1. cobalt disilicide (Fm-3m), B bound to the Co vacancy, B next to 8 Si: r2SCAN Bader charge of B -1.59 e, Bader volume of B 12.8 Å³
2. clean Co(0001) surface, B atom (in B2H5; bonded to 3 H and B, and to 3 Co of the surface) of the adsorbed product of the step B2H6 → H* + B2H5* (B2H6 dissociates at its B-H bond), coverage 1.19 per nm²: r²SCAN on r²SCAN+rVV10 geometries (remark: the product may have lower forms) Bader charge of B (ground state) 0.96 e, Bader charge of B (with the core hole, counting its charge) -0.49 e, adsorbate's gain of Bader electrons with the core hole (which overstates the charge transfer) 1.08
3. zirconium monocarbide (Fm-3m), B_i defect, most stable site, B next to 3 C and 1 Zr: r2SCAN Bader charge of B 0.95 e, Bader volume of B 4.3 Å³
4. hydroxylated α-Al2O3(0001), with 15.3 bridging OH per nm², B atom (in BCl; bonded to Cl, and to 3 O of the surface) of the adsorbed product of the step O-H* + O-BCl2* → (O)2BCl* + HCl (earlier: BCl3 binds at O-H and loses Cl as HCl), coverage 0.73 per nm²: r²SCAN on r²SCAN+rVV10 geometries (remark: the product may have lower forms) Bader charge of B (ground state) 2.31 e, Bader charge of B (with the core hole, counting its charge) 1.70 e, adsorbate's gain of Bader electrons with the core hole (which overstates the charge transfer) 1.09
5. Ta4N5 (tantalum nitride) (I4/m), B bound to the Ta vacancy, B next to 3 N: r2SCAN Bader charge of B 2.15 e, Bader volume of B 2.3 Å³
6. hafnium (P63/mmc), B–vacancy complex, B next to 6 Hf: r2SCAN Bader charge of B -2.19 e, Bader volume of B 15.4 Å³
7. h-BN (P63/mmc), B on N's site next to O on N's site, at the measured lattice, charge -1: r2SCAN Bader charge of B (one atom 2.7 Å from the defect's centre, the 2nd highest in value of 3 sorts there) 1.88 e, Bader charge of B (one atom 2.7 Å from the defect's centre, the highest in value of 3 sorts there) 2.25 e, Bader charge of N (one atom 2.9 Å from the defect's centre) -2.21 e, Bader charge of N (mean over 2 atoms 3.3 Å from the defect's centre) -2.22 e, Bader charge of N (mean over 3 atoms 3.4 Å from the defect's centre) -2.22 e, Bader charge of N (mean over 2 atoms 3.8 Å from the defect's centre) -2.23 e
8. amorphous SiO2 with 2.1 OSiMe3 and 2.1 OH per nm², B atom (in BCl2; bonded to 2 Cl, and to C of the surface) of reacted BCl3 (split into CH3BCl2 (with CH3 from the slab, with no bond to the surface) and Cl (on Si)), coverage 0.69 per nm²: r²SCAN on r²SCAN+rVV10 geometries (remark: one small patch, and a learned potential made the glass; the surface is metastable, as it has a lower form; other products may be lower) Bader charge of B (ground state) 2.04 e, Bader charge of B (with the core hole, counting its charge) 0.46 e, adsorbate's gain of Bader electrons with the core hole (which overstates the charge transfer) 1.06
9. an extra B atom in amorphous W2N, in one cell, at the most stable site, with nearby atoms W 2.14, W 2.21, W 2.32, W 2.34, W 2.37, W 2.59, W 2.60 Å away: r2SCAN (remark: a learned potential made the glass) Bader charge of B -0.97 e, rough partial volume of B 4.1 Å³, largest displacement of a host atom (one of W) 0.32 Å
10. one boron atom introduced into the amorphous TaN structure, in one cell, at the most stable site, with nearby atoms Ta 2.13, Ta 2.14, Ta 2.20, Ta 2.27, Ta 2.31, Ta 2.42 Å away: r2SCAN (remark: a most stable site has a host atom moved to another place, and a lower one may have been missed; a learned potential made the glass) Bader charge of B -1.67 e, rough partial volume of B 6.6 Å³, largest displacement of a host atom (one of N) 3.80 Å
11. B1 magnesia, B_Mg-V_O pair, charge +1, atom: B with 2 O at 1.43 Å and 3 Mg at 2.37 to 2.45 Å, part of the defect: r2SCAN Bader charge of B (ground state) 0.84 e
12. one boron atom introduced into the amorphous Ru50Ta50 structure, in one cell, at the highest saddle of the easiest endless path, with nearby atoms Ru 2.05, Ru 2.07, Ta 2.21, Ta 2.22, Ru 2.50, Ta 2.51, Ta 2.70 Å away: r2SCAN (remark: a learned potential made the glass) Bader charge of B -0.69 e, rough partial volume of B 7.5 Å³, largest displacement of a host atom (one of Ta) 0.88 Å
13. one boron atom introduced into the amorphous Ta4N5 structure, in one cell, at the highest saddle of the easiest endless path, with nearby atoms N 1.44, N 1.55, Ta 2.41, Ta 2.47, Ta 2.71 Å away: r2SCAN (remark: a learned potential made the glass) Bader charge of B 1.34 e, rough partial volume of B -0.3 Å³, largest displacement of a host atom (one of N) 0.33 Å
14. interstitially incorporated B in amorphous Mo2C, relaxed from the largest voids, mean over sites: r2SCAN (remark: a learned potential made the glass) Bader charge of B (at rest) -0.30 e, Bader volume of B (at rest) 8.2 Å³, magnetic moment of B (at rest) 0 μB, distance from B to its nearest atom (at rest) 1.72 Å